Computed values

aminated monoclinic HfO₂(001) slab with 3.8 NH₂ and 3.8 OH per nm², both in bridge sites, surface Hf atom (bonded to 5 O and N, and to O of the adsorbate; 1.2 Å below the adsorbate-free surface's top heavy atom) beside intact adsorbed HCOOH, adsorption density 0.95 nm⁻²
functional: r²SCAN on r²SCAN+rVV10 geometries
remark: the surface is metastable, as it has a lower form; at best metastable, as a reacted form is lower
Bader atomic charge q(Hf) in the electronic ground state: 2.61 e
Bader atomic charge q(Hf) in the core-hole final state, hole charge counted: 2.74 e

alpha-quartz SiO2 [P3221], Al on Si's site next to interstitial K, charge +1, spin 1/2, about C1 symmetry, nucleus: O with 2 Si at 1.61 to 1.63 Å, 4.84 Å from the atom with the most spin
functional: PBEsol on HSE06 geometries
remark: HSE06, which gave the structure, may spread the hole too far
a_iso(¹⁷O): -7.54 MHz
axial component of the ¹⁷O hyperfine tensor, (A∥ − A_iso)/2: -4.76 MHz
¹⁷O nuclear quadrupole coupling e²Qq/h: -4.99 MHz
integrated spin magnetization in the atom's Voronoi volume: 0.029 electrons

non-crystalline Ga-Zn oxide of metal composition Ga:Zn = 1:5, Ga atom (with a share of the trapped electrons; neighbours O at 1.87, 1.87 and 1.89 Å; nearest metal Ga at 2.50 Å; 1.58 Å from the defect) at an O vacancy with one H 2.3 Å away (charge -1; as H on metal; the missing O was bonded to 2 Ga and 1 Zn; the metals nearest to the vacant site are Ga at 1.6 Å, Ga at 1.8 Å, Zn at 2.5 Å, Zn at 2.9 Å and Zn at 3.3 Å)
functional: DFT-r2SCAN
remark: such values missed their lab check; a learned potential made the glass; metals trap two of the electrons, and in HSE06 such forms are almost never as stable as charge +1
nuclear quadrupole coupling constant C_Q of ⁷¹Ga: -12.1 MHz
η (EFG): 0.45

a shorted capacitor of wurtzite Al0.67Sc0.33N (0001) between Ru(0001) electrodes, 8 cation planes thick, ordered alloy with zigzag chains of the rarer cation, hcp Ru strained to fit the film, abrupt single-domain model, with 2/3 N added for each outermost cation at its top interface, polarized toward the top interface
functional: r²SCAN+rVV10
remark: not checked against measurements
out-of-plane electric field in the film (negative when opposite to the polarization): 3.8 MV/cm

Ru(0001) slab with H adatoms in threefold fcc sites at full monolayer coverage, Al atom (in a molecule with no bond to the surface; bonded to O and 2 C) of intact adsorbed AlMe2(OiPr), adsorption density 0.99 nm⁻²
functional: RPBE ΔSCF on r²SCAN+rVV10 geometries
remark: its lab check passed, but had no case like this; its calibration, in a metal, may not carry over; at best metastable, as a reacted form is lower; a charge-transfer final state, so the main line may lie higher
Al 2p3/2 core-level binding energy relative to EF (calibrated against one experimental peak): 72.90 eV

amorphous In-Ga-Zn oxide (In:Ga:Zn = 1:4:1), In atom (bonded to 5 O; to 6 O without the defect; 2.72 Å from the defect) at an O vacancy holding one H (charge +1; as H on metal; the missing O was bonded to 1 In, 1 Ga and 1 Zn; nearest metals Ga at 2.1 Å, Zn at 2.1 Å, In at 2.7 Å, Ga at 2.7 Å and Zn at 3.1 Å)
functional: LAK on r²SCAN geometries
remark: such values missed their lab check, which had only other elements; a learned potential made the glass
¹¹⁵In nuclear quadrupole coupling constant (C_Q): 205 MHz

Ge [Fd-3m], ordered alloy with C on 1 of 16 Ge sites, neutral Ge15C cell of symmetry F-43m, in tension along [111], other stresses relaxed
functional: DFT-r2SCAN
true stress at 1% tensile strain: 1.46 GPa
true stress at 2.5% tensile strain: 3.57 GPa
true stress at 5% tensile strain: 6.80 GPa
true stress at 7.5% tensile strain: 9.45 GPa
true stress at 10% tensile strain: 11.0 GPa
true stress at 12.5% tensile strain: 11.5 GPa

the reaction RhCl(CO)2* + BH2* → Rh(CO)2* + BH2Cl* on Rh(100)
functional: r²SCAN+rVV10//rev-vdW-DF2
remark: the same calculation in rev-vdW-DF2 missed its lab check; only an estimate, as no saddle converged; further bonds break past the saddle
activation barrier with respect to the separately adsorbed reactants: 1.33 eV

rhombohedral germanium telluride [R3m], polar rhombohedral structure, in compression along [0001], other stresses relaxed
functional: DFT-PBEsol
remark: past the first instability in r2SCAN
σ_true (compression positive) at compressive strain ε = 8%: 3.77 GPa
σ_true (compression positive) at compressive strain ε = 10%: 4.55 GPa
σ_true (compression positive) at compressive strain ε = 11%: 4.80 GPa
σ_true (compression positive) at compressive strain ε = 12%: 4.86 GPa

aqueous oxidation of the Si-H bond of Si-H on the dimer of a nine-atom cage cut from Si(100) and capped with H (a cluster model of silicon) by peracetic acid with HF, one-step oxidation mechanism, with 3 additional explicit waters, etchant as a preformed complex at 1 M
functional: ωB97M-V/SMD//B3LYP-D4
remark: this method missed its lab check
Gibbs free energy of association of the separated reactants into the reactant complex at 25 °C: 20.4 kJ mol⁻¹
Gibbs free energy of activation relative to the separated reactants at 25 °C (Si–O and H–O forming, Si–H and O–O breaking, 4 H transferred): 133.4 kJ mol⁻¹
ΔG of the product complex vs. separated reactants (25 °C): -385.8 kJ mol⁻¹

HZO [Pc], Hᵢ–Al_{Zr} pair, spin state with total moment 1 μB for defect charge +1 and 0 μB for defect charge 0
functional: HISS
remark: the same atoms are lower as another defect; the host also self-traps holes; from an extrapolated curve; such barriers missed their lab check, and real ones can be far lower
classical barrier to hole trapping by the defect in charge state 0, from configuration-coordinate curves: 0.04 eV
hole capture barrier from Marcus theory (initial charge state 0): 0.04 eV

4H-silicon carbide, F_{C}–Be_{Si} pair, 4H polytype, charge -1, on the C site with 4 Si at 1.89 Å and the Si site with 4 C at 1.89 to 1.90 Å, atom: Si with 1 F at 1.67 Å and 3 C at 1.83 to 1.86 Å, 1.7 Å from the defect
functional: r²SCAN ΔSCF
remark: such values missed their lab check; the frozen core may make Si's shifts 10 to 20% too large
ΔEB(Si 2p) relative to the same site in the perfect lattice: 0.64 eV
Si 2p binding energy minus its site-averaged value in the defect-free lattice: 0.63 eV
initial-state contribution to the Si 2p core-level shift relative to the same site in the perfect crystal: 0.47 eV
final-state term of the Si 2p CLS (referenced to the equivalent site in the defect-free bulk): 0.17 eV

alpha-gallium nitride, Pb_{Ga}, charge 0, spin 1/2, about C3v symmetry, nucleus: Ga with 4 N at 1.95 to 1.96 Å, 2.92 Å from the atom with the most spin
functional: PBEsol on HSE06 geometries
remark: the isotropic part lacks core polarization
A_iso(⁶⁹Ga): -4.37 MHz
dipolar hyperfine coupling T(⁶⁹Ga) (A∥ = A_iso + 2T): 0.52 MHz

non-crystalline In-Zn oxide of metal composition In:Zn = 1:2, O atom (of a hydroxyl; neighbours Zn at 2.05 Å (which has 5 O), In at 2.17 Å (6 O), Zn at 2.38 Å (5 O); H at 0.966 Å; 0.97 Å from the defect) at interstitial H (charge -1; as a hydroxyl; nearest metals Zn at 2.5 Å, In at 2.8 Å, Zn at 2.9 Å, Zn at 3.1 Å and In at 3.1 Å)
functional: DFT-r2SCAN
remark: such values missed their lab check; a learned potential made the glass; it may ionize in a larger cell; metals trap two of the electrons, and in HSE06 such forms are almost never as stable as charge +1
¹⁷O quadrupolar coupling constant C_Q: -7.20 MHz
η (EFG): 0.22

As dangling bond (backed by one As, one Ga and one In) with added Br near the interface of Al₂O₃ on As-terminated In₀.₅Ga₀.₅As(001), depth 0.9 Å in the In₀.₅Ga₀.₅As, upper As-terminated (001) face against Al₂O₃, interface 1
functional: DFT-HSE06
remark: one site in one model; the passivant also bonds to other atoms
spin-only total magnetic moment of the supercell, charge state 0: 0.00 Bohr magnetons
d_min of the Br atom (bond to As, q = 0): 2.371 Å
IAO partial charge on Br (charge state 0): -0.07 e

gaseous C2F5I, name: pentafluoroiodoethane
functional: binary-encounter-Bethe (BEB) theory on G0W0 levels//ωB97X-D3(BJ)
remark: not checked against measurements
total electron impact ionisation cross-section at 100 eV: 13.1 Å²
total electron impact ionisation cross-section at 200 eV: 11.4 Å²
total electron impact ionisation cross-section at 500 eV: 7.24 Å²
total electron impact ionisation cross-section at 1000 eV: 4.55 Å²